DFT results

When the step RuO4* → RuO3* + O* on Si-precovered CsCl-type RuSi(110) (Ru/Si termination, 14.4 Si nm⁻²) (0.97 nm² surface supercell) is calculated with rev-vdW-DF2 (remark: this method missed its lab check on clean surfaces' barriers; the surface itself rearranges; the barrier may be far too high, as the top wasn't joined to the reactant; no saddle, as the path falls straight to the products; further bonds break past the saddle), the highest energy on the proposed pathway, relative to the vapor-phase reactant is -7.42 eV.
When the reaction Rh(C2H4)2(acac)* → Rh(C2H4)(acac)* + C2H4* on Rh(111) precovered with 7.6 CO per nm² (1.57 nm² cell, acac: acetylacetonate) is calculated with RPBE//rev-vdW-DF2 (remark: the barrier may be far too high, as the path may not begin at the reactant's lowest pose; a lower path may have been missed; any barrier to entering the layer is left out; no saddle was found on the path), the highest energy on the proposed pathway, relative to the vapor-phase reactant is 2.59 eV.
We ran RPBE//rev-vdW-DF2 on the surface reaction AlI3(ads) → AlI2(ads) + I(ads) on Al/Rh-terminated RhAl(110) initially covered with PF3 at 3.0 per nm² (1.01 nm² surface supercell) (remark: the layer rearranges into a higher form than its reference, and a lower one may exist; no saddle, as the path falls straight to the products) and found that its highest energy on the proposed pathway, relative to the vapor-phase reactant is -0.35 eV.
When the reaction ScCp3* → Sc(cyclo[CCHCHCHCH])Cp2* + H* on Al/Sc-terminated Al3Sc(111) precovered with 10.3 Sc per nm² (2.03 nm² surface supercell) is calculated with rev-vdW-DF2 (remark: this method missed its lab check on clean surfaces' barriers; the barrier may be far too high, as the top wasn't joined to the reactant; no saddle, as the path falls straight to the products; further bonds break past the saddle), the highest energy on the proposed pathway, relative to the vapor-phase reactant is -3.67 eV.
We ran r2SCAN+rVV10//rev-vdW-DF2 on the reaction Co(CO)3(NO)* → Co(CO)3* + NO* on Co/Si-terminated CoSi(100) precovered with 2.6 N(CH3)2 per nm² (1.17 nm² cell) (remark: the same calculation in rev-vdW-DF2 missed its lab check on clean surfaces' barriers; the layer rearranges into a higher form than its reference, and a lower one may exist; no saddle, as the path falls straight to the products; the slab's lower magnetic state isn't used) and found that its highest energy on the proposed pathway, relative to the vapor-phase reactant is -2.45 eV.
We ran RPBE//rev-vdW-DF2 on Al(C2H5)2I* → Al(C2H5)2* + I* over the clean Al-terminated D023-ZrAl3(110) surface (remark: no saddle, as the path falls straight to the products; a reactant or product has no intact minimum; further bonds break past the saddle) and found that its highest energy on the proposed pathway, relative to the vapor-phase reactant is -0.58 eV.
When the elementary step Al(CH3)2Cl* → Al(CH3)2* + Cl* on the Al termination of Al3Ta(110) at 17.9 nm⁻² Ta precoverage (1.4 nm² surface supercell) is calculated with RPBE//rev-vdW-DF2 (remark: no saddle was found on the path), the highest energy on the proposed pathway, relative to the vapor-phase reactant is -2.01 eV.
When the reaction Cu(hfac)(vtms)* → Cu(hfac)* + vtms* on Al-terminated θ-CuAl2(001) precovered with 5.5 C2H5 per nm² (1.83 nm² cell, hfac: hexafluoroacetylacetonate, vtms: vinyltrimethylsilane, SiC5H12) is calculated with RPBE//rev-vdW-DF2 (remark: the surface itself rearranges; no saddle was found on the path), the highest energy on the proposed pathway, relative to the vapor-phase reactant is 1.81 eV.
When the reaction MoO2Br2* → MoOBr2* + O* on Si-terminated Mo3Si(110) precovered with 7.4 Br per nm² (1.35 nm² cell) is calculated with optB88-vdW//rev-vdW-DF2 (remark: the same calculation in rev-vdW-DF2 missed its lab check on clean surfaces' barriers; the layer rearranges into a higher form than its reference, and a lower one may exist; any barrier to entering the layer is left out; no saddle, and the path may rise further), the highest energy on the proposed pathway, relative to the vapor-phase reactant is 0.37 eV.
We ran r2SCAN+rVV10//rev-vdW-DF2 on the reaction SiH2I2* → SiHI2* + H* on Si-terminated MnP-type RhSi(011) (axes b < a < c) precovered with 8.8 Cl per nm² (1.58 nm² cell) (remark: the same calculation in rev-vdW-DF2 missed its lab check on clean surfaces' barriers; any barrier to entering the layer is left out; no saddle, and the path may rise further) and found that its highest energy on the proposed pathway, relative to the vapor-phase reactant is -0.18 eV.
When the reaction Co(tmeda)Cl2* → Co(tmeda)Cl* + Cl* on Co(0001) (tmeda: tetramethylethylenediamine) is calculated with rev-vdW-DF2 (remark: this method missed its lab check; the path may not begin at the reactant's pose; it probably has a faster way to split; no saddle was found on the path; further bonds break past the saddle), the highest energy on the proposed pathway, relative to the vapor-phase reactant is -3.01 eV.
When the surface step Al(C2H5)3(ads) → Al(C2H5)2(ads) + C2H5(ads) on Al/Ir-terminated IrAl(110) with a preadsorbed CH2CHCH2 coverage of 2.9 nm⁻² (1.02 nm² surface supercell) is calculated with RPBE//rev-vdW-DF2 (remark: the barrier may be too high, as the path starts above the reactants' lowest state; the layer rearranges into a higher form than its reference, and a lower one may exist; no saddle was found on the path), the highest energy on the proposed pathway, relative to the vapor-phase reactant is 2.47 eV.
When the surface reaction Al(CH3)2Cl(ads) → Al(CH3)Cl(ads) + CH3(ads) on Al/Co-terminated CoAl(110) with preadsorbed Co at a coverage of 17.6 nm⁻² (0.91 nm² surface supercell) is calculated with RPBE//rev-vdW-DF2 (remark: may include the slab's own magnetism; no saddle, as the path falls straight to the products; a reactant or product has no intact minimum; further bonds break past the saddle), the highest energy on the proposed pathway, relative to the vapor-phase reactant is -0.46 eV.